First-principles data

Zr3C2S [P6_3/mmc, no. 194], neutral S-on-C antisite defect (SC), 48 atoms/cell / r²SCAN / mean outward shift of the defect site's first shell of neighbours: 0.148 Å / largest shift of a host atom: 0.190 Å